Calculated properties

DFT-PBE run on Al4 Co1 Ni1 Pt2 (Amm2, No. 38), Cu-for-Pt substitution (site 2 of 2), ε_biaxial = +1.5%, strain plane (001) in the ordered-cell basis, Cu doping level 25% finished: near-Fermi-level density of states (DOS, window half-width ≈ 0.4 eV) = 0.444 states/eV per atom, degree of spin polarisation around E_F = -4.77 %, net magnetic moment of the simulation cell (spin only) = 0.935 Bohr magnetons, maximum local spin moment = 0.432 Bohr magnetons
DFT-PBE run on Ta2NbN3 (Pmm2), neutral Ta vacancy (site 3 of 3), 24-atom cell finished: near-Fermi-level density of states (DOS, window half-width ≈ 0.4 eV) = 0.260 states/eV per atom